Calculated properties

We ran r²SCAN-D4//ωB97X-D3(BJ) on the gas-phase ion-pair formation e⁻ + BCl2(NC4H8) → BCl2⁻ + NC4H8⁺ (rearranged) + e⁻ (ligand: pyrrolidino) (remark: not checked against measurements) and found that its thermodynamic energy threshold E_thr at 0 K is 9.29 eV.